Calculated properties

At the RPBE//rev-vdW-DF2 level, the CH$_{2}$CO + O → CHCO + OH reaction with all species adsorbed on Mo(110) shows an activation barrier from reactants adsorbed at infinite separation of 1.47 eV.
At the rev-vdW-DF2 level, the reaction Ru(C2H5)* + O* → Ru(C2H4)* + OH* on Ru(10-15) (remark: this method missed its lab check) shows an activation barrier from reactants adsorbed at infinite separation of 1.31 eV.
At the RPBE//rev-vdW-DF2 level, the reaction Ir(EtCp)(chd)* + O* → Ir(chd)* + cyclo[C(CH2CH3)(O)CHCHCHCH]* on Ir(111) (chd: 1,3-cyclohexadiene) (remark: the path may rise further; only an estimate, as no saddle converged) shows an activation barrier from reactants adsorbed at infinite separation of 1.00 eV.